| crystal | symmetry | system | functional | remark | result | observed |
|---|---|---|---|---|---|---|
| PtPd3Ni2Si3 | Amm2 | (010) surface, 15.9 Å film | GGA-PBEsol | - | density of states within about 0.2 eV of the Fermi level 0.290 states/eV per atom | - |
| Hg2STe | R3m | Cu substituting for Hg (next to 1 S and 3 Te), 1 in 14 | GGA-PBEsol | - | substitution energy -0.1 eV | - |
| FePd(11-20) slab | R-3m, No. 166 | 6.7 Å thick film | GGA-PBEsol | - | mean distance to the nearest neighbour 2.542 Å; distance between the film's outermost nuclei 5.344 Å; shortest distance between two atoms 2.437 Å | - |
| SrC2N2S2 | C2/c, No. 15 | - | GGA-PBEsol | - | formation energy -0.5 eV/atom | - |
| ordered Ga0.5Al0.5N | P3m1, No. 156 | neutral antisite Al on the Ga sublattice (Al_Ga), 36-atom simulation cell, +0.5% equibiaxial strain parallel to (0001) | GGA-PBEsol | - | mean outward shift of the defect site's first shell of neighbours -0.045 Å; largest shift of a host atom 0.051 Å | - |
| hcp Y | P63/mmc | - | DFT-LDA | - | density of states within about 0.2 eV of the Fermi level 1.895 states/eV per atom | - |
| Cu2Al3 | P-3m1 | (10-10) surface, 10.8 Å film | GGA-PBE | doubtful: the k-mesh, or the interpolation on it, may be too coarse | density of states within about 0.2 eV of the Fermi level 0.375 states/eV per atom | - |
| MgO | P4/mmm | - | HSE06@PBE | - | computed band gap 3.4 eV | MgO (rock salt, Fm-3m): band gap 7.7 eV |